Within r2SCAN, a Zn atom (bonded to 4 O; 2.36 Å from the defect) at interstitial H (charge +1; as a hydroxyl; nearest metals Zn at 2.4 Å, Zn at 2.4 Å, Zn at 2.4 Å, Ga at 2.4 Å and In at 2.7 Å) in a-InGaZnO4 at a low density of 5.53 g/cm³ (remark: such values missed their lab check; a learned potential made the glass) is found to have a ⁶⁷Zn quadrupole coupling constant (C_Q) of 22.7 MHz and a η (EFG) of 0.27.